First-principles data

HSE gives Ni6Ga2Zn in C2/m a density of states within about 0.2 eV of the Fermi level of 0.448 states/eV per atom.
PET-OMat-S (machine-learned potential) predicts that orthorhombic Nb3PbC in Cmcm, no. 63 has a lowest optical phonon at the zone centre (negative if imaginary) of 69.45 cm⁻¹.
HSE gives monoclinic Al5P2As2Sb in C2, no. 5 (in the Ga5P2As2Sb lattice) a calculated band gap of 1.92 eV.
MACE-MPA-0+D3(BJ) (machine-learned potential) predicts that orthorhombic Pb4GaVO8 in Cmmm, no. 65 (under 2 GPa pressure) has a volume of 13.8 Å³ per atom.
HSE gives cubic Hf4GaS8 in F-43m, no. 216 a volume of 21.8 Å³ per atom.
GGA-PBEsol gives BaTiSe3 in P3m1 a hole mass (harmonic mean over directions) of 0.817 m_e, a shear modulus (Hill average) of 20.22 GPa, a Young's modulus (Hill average) of 54.10 GPa, an elastic constant C11 of 82.68 GPa and an elastic constant C12 of 51.37 GPa.
LDA gives monoclinic Cu2Tl2SiGeSe8 in C2, no. 5 a calculated band gap of 0.27 eV.
CHGNet 0.3.0 (machine-learned potential) gives Ga2Al3N5 in Imm2 (+2.25% shear strain between [001] and [100]) an energy relative to the unstrained cell of 1.772 meV/atom and a shear stress of 2.303 GPa.
r²SCANh predicts that triclinic C6H11NO2 in P-1, no. 2 (+1% uniaxial deformation along [010]) (remark: doubtful: a label or description may not fit the structure that was computed) has a calculated band gap of 6.25 eV.
r²SCAN predicts that tetragonal Fe3PtNi12 in P4/mmm, no. 123 has a density of states within about 0.4 eV of the Fermi level of 0.766 states/eV per atom, a spin polarisation near the Fermi level of -59.15 %, a shear modulus (Hill average) of 99.61 GPa, a Young's modulus (Hill average) of 258.4 GPa, an elastic constant C11 of 294.1 GPa and an elastic constant C12 of 175.0 GPa.
B3PW91 gives trigonal Sr6SbP5 in P31m, no. 157 (in the Ca6SbP5 lattice) a calculated band gap of 1.50 eV.
EV93 gives monoclinic ScHOSe in P21/m, no. 11 (in the LuHOSe lattice) a mean electron mass of 1.30 electron masses.
HSE predicts that wurtzite ZnSe in P63mc (-1.5% uniaxial strain along [1-100]) has a calculated smallest direct gap of 2.335 eV, a hole mass (harmonic mean over directions) of 0.372 m_e, an energy relative to the unstrained cell of 1.269 meV/atom and a uniaxial stress, positive in tension of -1.159 GPa. When unstrained ZnSe (F-43m) is measured, the hole mass is 0.6 m_e (density-of-states). When unstrained ZnSe (wurtzite, P63mc) is measured, the band gap is 2.8 eV.
rVV10 predicts that triclinic C22H19NOSe in P1, no. 1 (remark: without LO-TO splitting) has a top optical phonon of 3119 cm⁻¹.
TM predicts that tetragonal W2Co3Al in P4/mmm, no. 123 has a volume of 12.3 Å³ per atom.
LDA gives C10H15N3S8 in P1 a mean electron mass of 3.21 electron masses.